First-principles data

zinc blende AlP(110) surface (space group F4̄3m, cubic), 3.9 Å film / PBEsol / theoretical E_g (direct) 2.369 eV; vs observed: bulk AlP (cubic, F-43m): smallest direct gap = 3.6 eV (4.2 K, at Γ point)